{"compound": "As2Ga3P", "space_group": "P3m1", "system": "neutral phosphorus vacancy (V_P) (site 2 of 2), 36-atom cell, chemical potentials of the pure elements", "method": "rSCAN", "remark": "doubtful: it includes the strain energy of another functional's geometry", "defect formation energy [eV]": 3.54}
{"compound": "HfZr4N5", "space_group": "I4/m", "system": "neutral Zr vacancy, 30-atom cell, from the pure elements", "method": "MACE-MPA-0 (machine-learned potential)", "defect formation energy [eV]": 2.59}